First-principles data

(001) GeSiO4 surface (P21/c, monoclinic), t_film = 7.0 Å by GGA-PBEsol => mean nearest-neighbour (NN) spacing 1.704 angstrom, slab thickness between the outermost nuclei 6.532 angstrom, shortest interatomic contact 1.630 angstrom
SnSb2Te4 (R-3m, rhombohedral), 2D form, N = 2 layers by r²SCAN+rVV10 => mean nearest-neighbour (NN) spacing 3.058 angstrom, geometric thickness (center to center of the outermost atoms) 25.16 angstrom, mean interlayer d-spacing 14.09 angstrom
(0001) corundum-type In2O3 surface, t_film = 12.1 Å by GGA-PBEsol => mean nearest-neighbour (NN) spacing 2.091 angstrom, slab thickness between the outermost nuclei 9.939 angstrom, shortest interatomic contact 1.993 angstrom
BeAlB, (110)-oriented film, roughly 9 Å in thickness, outermost Al sites occupied by Tl by GGA-PBEsol => mean nearest-neighbour (NN) spacing 2.123 angstrom, geometric thickness (center to center of the outermost atoms) 8.547 angstrom, minimum distance d_min from a substitution site to any atom in the rest of the slab 2.489 angstrom
(010) MgGeAs2 surface (Pna21, orthorhombic), t_film = 12.6 Å by GGA-PBEsol => mean nearest-neighbour (NN) spacing 2.448 angstrom, slab thickness between the outermost nuclei 11.37 angstrom, shortest interatomic contact 2.305 angstrom
(100) CaSb2 surface (Cmcm, orthorhombic), t_film = 6.8 Å by GGA-PBEsol => mean nearest-neighbour (NN) spacing 3.062 angstrom, slab thickness between the outermost nuclei 4.778 angstrom, shortest interatomic contact 2.871 angstrom
(0001) MoPb2 surface (P6222, hexagonal), t_film = 7.6 Å by GGA-PBEsol => mean nearest-neighbour (NN) spacing 2.879 angstrom, slab thickness between the outermost nuclei 5.446 angstrom, shortest interatomic contact 2.719 angstrom
Hf2CN (P-3m1), (10-10) surface, 11.0 Å film by GGA-PBEsol => mean nearest-neighbour (NN) spacing 2.228 angstrom, slab thickness between the outermost nuclei 9.613 angstrom, shortest interatomic contact 2.167 angstrom